Computed values

Compound	Symmetry	Method	Result
Sr4ZnHg3O8	No. 166	hybrid DFT (HSE06)	density 5.877 g/cm³; mean distance to the nearest neighbour 2.068 Å; lattice constant a 7.709 Å; lattice constant c 18.87 Å; mean distance from Zn to its 2 nearest neighbours 1.772 Å; mean distance from Hg to its 2 nearest neighbours 1.968 Å
Ba2Ca2Cd2AsPBi2	No. 8	hybrid DFT (HSE06)	density 5.854 g/cm³; mean distance to the nearest neighbour 2.980 Å; lattice constant a 18.75 Å; lattice constant b 4.582 Å; lattice constant c 7.285 Å; β of the conventional cell 90.18 °